FeAuF$_6$ (R$\bar{3}$), ε$_{biax}$ = -0.8% in the (10$\bar{1}$0) plane by r2SCAN+rVV10 => net moment 0.38 μB/atom
wolframite NiWO$_4$, ε$_{biax}$ = +1.5% in the (010) plane by GGA-PBEsol (remark: not the ground state) => net moment 0.33 μB/atom
PtNO$_2$F$_6$ (Cmmm) by PBEsol+SOC => net moment 0.05 μB/atom
FeTaF$_6$ (Fm$\bar{3}$m) by TM => net moment 0.38 μB/atom
L12 MnNi$_3$, uniaxial strain ε = +2% along [110] by MVS => net moment 1.41 μB/atom; vs measured: unstrained MnNi3 (Cu3Au type (L1_2), Pm-3m): saturation moment per atom 1.02 μB
Fe3N (P6322) by v2-sregTM => net moment 1.62 μB/atom; vs measured: saturation moment per atom 1.49 μB (ε, 298 K)
ScCo2Sn (Fm-3m) by PBEsol+SOC => net moment 0.26 μB/atom; vs measured: saturation moment per atom 0.255 μB (at 4.2 or 5 K)
ilmenite-type NaMnCl$_3$ by LDA => net moment 1.00 μB/atom
CaLaCoGa (F$\bar{4}$3m) by HSE06 (remark: not the ground state) => net moment 0.40 μB/atom
Fe$_3$Si (Fm$\bar{3}$m) by HSE06 (remark: doubtful: the run may have ended in a false, metastable or unconverged electronic or spin state) => net moment 2.10 μB/atom; vs measured: saturation moment per atom 1.15 μB (D0_3, polycrystal, 300 K, MPMS magnetometry)
Nd$_3$InN (Pm$\bar{3}$m) by r²SCAN => net moment 2.14 μB/atom
SmNi2P2 (Fmmm, orthorhombic) by HSE06 => net moment 0.00 μB/atom